Simulation summary

| crystal | space group | experiment | theory | result |
|---|---|---|---|---|
| Cu$_{3}$S$_{2}$ | R32 | - | r2SCAN | density of electronic states g(E) within roughly 0.4 eV on either side of the Fermi level 0.716 states/eV per atom |
| TaNb$_{2}$C$_{2}$ | C2/m | - | r2SCAN | density of electronic states g(E) within roughly 0.4 eV on either side of the Fermi level 0.372 states/eV per atom |
| ZrSi | P2$_{1}$/m | - | r2SCAN+D3(BJ)+SOC | density of electronic states g(E) within roughly 0.4 eV on either side of the Fermi level 0.313 states/eV per atom |
| VW$_{3}$ | I4/mmm | - | r2SCAN+rVV10 | density of electronic states g(E) within roughly 0.4 eV on either side of the Fermi level 0.423 states/eV per atom |
| MnSn$_{2}$ | I4/mcm | ordered moment = 2.33 μB (for Mn) | PBEsol | density of electronic states g(E) within roughly 0.4 eV on either side of the Fermi level 0.617 states/eV per atom; spin polarization P close to the Fermi level -27.83 %; largest atomic spin magnetic moment 2.244 μB |
| L12 ScAl$_{3}$ | - | - | LDA | density of electronic states g(E) within roughly 0.4 eV on either side of the Fermi level 0.319 states/eV per atom |
| Cd$_{3}$Pd$_{3}$Zn$_{2}$ | Immm | - | r2SCAN+rVV10 | density of electronic states g(E) within roughly 0.4 eV on either side of the Fermi level 0.259 states/eV per atom |
| hcp Mg | - | - | HSE12s | density of electronic states g(E) within roughly 0.4 eV on either side of the Fermi level 0.349 states/eV per atom |